Simulation summary

crystal  symmetry  case  theory  remark  result
cubic Ge₄Te₃S  #221  -  PBEsol0  doubtful: it includes the strain energy of another functional's geometry  ΔH_mix relative to GeS (Fm3̄m) and GeTe (Fm3̄m) 69.82 meV atom⁻¹
monoclinic TiCrTe₄  #12  -  rev-vdW-DF2  -  net spin moment 0.42 μB per atom
cubic Ba₂TiSnO₆  #225  -  DFT (PBE)  -  unit-cell parameter a 8.197 Å
hexagonal Ga₂TeSe  #187  substitutional antimony impurity at the tellurium site, 1/8 substitution  PBE+D3(BJ)  -  unit-cell parameter a 3.931 Å; lattice parameter c 16.23 Å; mean distance between the dopant and its 3 nearest neighbours 2.620 Å; relative variation of the volume per atom -1.028 %
hexagonal SiSn  #186  (101̄0) surface, 3.7 Å film with H-terminated surfaces  DFT (PBE)  -  CBM depth below vacuum 3.41 eV
monoclinic Ag  #12  substitutional platinum dopant, dopant: Pt, 3.7%  revPBE  doubtful: the k-mesh, or the interpolation on it, may be too coarse  average DOS within approximately ±0.4 eV of the Fermi level 0.264 states/eV per atom
orthorhombic CaZrSi₂  #38  -  DFT (PBE)  -  speed of sound (shear waves, polycrystal) 3.980 km/s; elastic-constant Debye temperature T_D 482.1 K
monoclinic NiPS₃  #12  neutral missing phosphorus atom, 30-atom supercell  rev-vdW-DF2  -  average outward relaxation of the first-neighbor shell around the defect -0.399 Å; greatest distance moved by any host atom 1.056 Å